{"formula": "monoclinic ZrO2, space group P21/c, with Ga on 3.12% and V on 3.12% of cation sites", "case": "stress-free, one quasi-random Zr30GaVO64 cell", "xc": "r2SCAN+rVV10", "Z*(Ga), mean [e]": 3.70, "Z*(Zr), mean [e]": 5.32, "Z*(V), mean [e]": 5.51, "Z*(O), mean [e]": -2.64}